Calculated properties

compound  case  method  remark  ΔP_min, lowest principal value of the transition-state elastic dipole tensor less the orientational average of the ground-state one (P > 0 for expansion) [eV]  ΔP_2 (ΔP_1 ≤ ΔP_2 ≤ ΔP_3), principal values of the saddle-point elastic dipole minus the orientation-averaged ground-state dipole, positive = expansive [eV]  largest principal value of the saddle-point elastic dipole tensor relative to the orientationally averaged ground-state dipole tensor (positive for lattice expansion) [eV]
4H-silicon carbide  Mg interstitial migration, path: the lowest for long-range travel within one plane, charge +2  DFT (PBEsol)  not checked against measurements  -5.3  0.0  21.5